Computed values

Calculations on tetragonal Pt3NiSc2Si4 in P-4m2, tetragonal with DFT (r2SCAN) yield a magnitude of the Ni spin magnetic moment with spin-orbit coupling of 0.42 μB.
Calculations on monoclinic NbTl2Br4Cl2 in C2/m, monoclinic with r2SCAN+rVV10 yield a magnitude of the Nb spin magnetic moment with spin-orbit coupling of 0.60 μB.
With r2SCAN+U, we obtain for hexagonal Ta4PuO11 in P6322, hexagonal a magnitude of the Pu spin magnetic moment with spin-orbit coupling of 4.48 μB and a total ms (with SOC) of 5.75 μB per formula unit.
With DFT (r2SCAN), we obtain for CuHfF6 in Fm-3m a magnitude of the Cu spin magnetic moment with spin-orbit coupling of 0.82 μB and a total ms (with SOC) of 1.00 μB per formula unit.
With DFT (r2SCAN), we obtain for full-Heusler SnMnRu2 a magnitude of the Mn spin magnetic moment with spin-orbit coupling of 3.63 μB.
Calculations on monoclinic OsCuKCl6 in C2, monoclinic with r2SCAN+rVV10 yield a magnitude of the Cu spin magnetic moment with spin-orbit coupling of 0.39 μB, a magnitude of the Os spin magnetic moment with spin-orbit coupling of 0.79 μB and a total ms (with SOC) of 1.88 μB per formula unit.
With r2SCAN+U, we obtain for tetragonal HgCuF4 in I4/mcm, tetragonal a magnitude of the Cu spin magnetic moment with spin-orbit coupling of 0.78 μB.
With r2SCAN+U, we obtain for cubic TcPuBa2O6 in Fm-3m, cubic a magnitude of the Pu spin magnetic moment with spin-orbit coupling of 3.33 μB and a magnitude of the Tc spin magnetic moment with spin-orbit coupling of 1.64 μB.
With r2SCAN+rVV10, we obtain for hexagonal PuBr2 in P63mc, hexagonal a magnitude of the Pu spin magnetic moment with spin-orbit coupling of 5.05 μB and a total ms (with SOC) of 5.86 μB per formula unit.
Calculations on triclinic CuIBr3 in P-1, triclinic with r2SCAN+rVV10 yield a magnitude of the Cu spin magnetic moment with spin-orbit coupling of 0.46 μB.
Calculations on hexagonal Ir3Co3Cr2 in P-6m2, hexagonal with DFT (r2SCAN) yield a magnitude of the Co spin magnetic moment with spin-orbit coupling of 1.92 μB, a magnitude of the Ir spin magnetic moment with spin-orbit coupling of 0.51 μB and a total ms (with SOC) of 1.41 μB per formula unit.
Calculations on tetragonal PuBa4Cl10 in I4/m, tetragonal with r2SCAN+rVV10 yield a magnitude of the Pu spin magnetic moment with spin-orbit coupling of 5.40 μB and a total ms (with SOC) of 5.86 μB per formula unit.